DFT results

rhombohedral RuPd2Pt2 (R-3m) by r2SCAN meta-GGA -> nearest-neighbour bond length d(Ru–Pt) 2.69 Å, shortest Pd–Pd bond length 2.75 Å
monoclinic Li2Ba2CeSe5 (C2/m) by r²SCAN+rVV10 -> n(Ba 5p) per atom summed over filled states 6.0, occupied Ba 5p band center relative to the valence band maximum -12.09 eV, n(Ce 5d) per atom summed over filled states 2.2, n(Ce 4f) per atom summed over filled states 1.0, occupied Ce 4f band center relative to the valence band maximum -0.69 eV, n(Se 4p) per atom summed over filled states 5.0
rhombohedral Na2BiGaBr6 (R3) by r2SCAN meta-GGA -> band gap Eg neglecting spin-orbit coupling (r2SCAN) 2.41 eV
triclinic C2H3N3OS (P-1) by r²SCAN+rVV10 -> electron effective mass at 4° from c* 2.6 m0, me* at 4° from b 5.9 m0, me* (9° from [100]) 14 m0